Computed values

In6N5P [Cm, No. 8] was studied in GFN1-xTB (tight binding) (remark: without LO-TO splitting), where its highest zone-center phonon frequency equals 430 cm⁻¹.
Within DFT (PBEsol), ruthenium disulphide [Pnnm, No. 58] is found to have a density of 6.102 g/cm³, a mean distance to the nearest neighbour of 2.266 Å, a lattice constant a of 4.508 Å, a lattice constant b of 5.601 Å, a lattice constant c of 3.561 Å and a mean distance from the Ru site to its 6 nearest neighbours of 2.328 Å. Experiment gives RuS2 (laurite, Pa-3) a density of 6.23 g/cm³ (calculated from X-ray cell).